DFT results

A sheet of monoclinic TiS2I2 [C2/m, monoclinic] (2 layers) was studied in r²SCAN+D3(BJ), where its electron affinity equals 5.1 eV.

Within GGA-PBEsol, the (010) surface plane of monoclinic CdZn2Se3 (cadmium zinc selenide) [Cc, monoclinic] (18.4 Å film) is found to have an electron affinity of 4.3 eV.

Within HSE, the (100) surface of AlBN2 [P-4m2] (7.0 Å film) is found to have an electron affinity of 2.8 eV.

Within LDA, the (001) surface plane of orthorhombic CsHg2GaSe4 (cesium mercury gallium selenide) [I222, orthorhombic] (9.1 Å film) is found to have an electron affinity of 4.0 eV.

The (110) surface plane of tetragonal aluminium antimonide (AlSb) [P42/mnm, tetragonal] (13.3 Å film) was studied in HSE, where its electron affinity equals 4.1 eV. Measurements on AlSb (F-43m) find an electron affinity of 3.6 eV (single crystal, (110) face, 300 K).

Within GGA-PBEsol, the (110) surface of MgHgSe2 [I-42d] (6.4 Å film) is found to have an electron affinity of 4.1 eV.

Within r²SCAN+rVV10, the (11-20) surface plane of rhombohedral ZnMoF6 (zinc molybdenum fluoride) [R-3, rhombohedral] (10.4 Å film) is found to have an electron affinity of 6.1 eV.

A (10-10) film of NaSrBi intermetallic (about 7 Å thick (on the ordered crystal's own axes), with Ca for the outermost Sr) was studied in PBEsol+D3(BJ), where its electron affinity equals 3.2 eV.

Within GGA-PBEsol, the (110) surface plane of monoclinic copper antimony disulphide (CuSbS2) [C2/c, monoclinic] (14.7 Å film) is found to have an electron affinity of 4.5 eV. In experiments on CuSbS2 (Pnma), the electron affinity is 3.43 eV (XPS).

Within BEEF-vdW, the (100) surface plane of monoclinic K2Sn3Te5 (potassium tin telluride) [C2/m, monoclinic] (20.4 Å film) is found to have an electron affinity of 3.9 eV.

The (001) surface of CsO4Br [I41/amd] (18.5 Å film) was studied in r²SCAN, where its electron affinity equals 3.4 eV.

The (001) surface plane of tetragonal ordered Cs0.5Li0.5I [P4/nmm, tetragonal] (10.5 Å film) was studied in HSE, where its electron affinity equals 1.4 eV.

Within SCAN, the (010) surface plane of orthorhombic MgHgZnS3 (magnesium mercury zinc sulfide) [Imm2, orthorhombic] (8.0 Å film) is found to have an electron affinity of 4.2 eV.

Within HSE12s, a (0001) film of trimagnesium dibismuthide (Mg3Bi2) (about 14 Å thick) is found to have an electron affinity of 4.7 eV.

Within r²SCAN+rVV10, a sheet of monoclinic ordered MoSe0.5Te1.5 [Cm, monoclinic] (3 layers) (remark: doubtful) is found to have an electron affinity of 4.6 eV.

Within HSE12, the (010) surface plane of monoclinic In4AlAs3Sb2 [Cm, monoclinic] (8.7 Å film) is found to have an electron affinity of 3.6 eV.

Within GGA-PBEsol, the (11-20) surface of LiBaInCl6 [P312] (13.1 Å film) is found to have an electron affinity of 4.2 eV.

Within HISS, a S dopant on a Cl site in a sheet of tungstyl chloride (WO2Cl2) (12.5% S) (remark: doubtful) is found to have an electron affinity of 6.5 eV.

Within r²SCAN+D3(BJ)-ATM, the (100) surface plane of tetragonal KAgSe (potassium silver selenide) [P4/nmm, tetragonal] (8.9 Å film) is found to have an electron affinity of 2.5 eV.

The (11-20) surface plane of rhombohedral InAl3P3Sb [R3m, rhombohedral] (10.1 Å film) was studied in HSEsol, where its electron affinity equals 4.3 eV.

The (001) surface plane of triclinic H2InPO5 [P-1, triclinic] (13.0 Å film) was studied in WC, where its electron affinity equals 4.0 eV.

Within TASK, a sheet of CuC2NH2Br [P-1] (2 layers) is found to have an electron affinity of 3.3 eV.

The (11-20) surface plane of rhombohedral RbScS2 (rubidium scandium sulfide) [R-3m, rhombohedral] (7.6 Å film) was studied in r²SCAN+D3(BJ)-ATM, where its electron affinity equals 2.2 eV.

Within r²SCAN, the (010) surface plane of orthorhombic Pb2CdSe2Te [Immm, orthorhombic] (6.1 Å film) is found to have an electron affinity of 3.7 eV.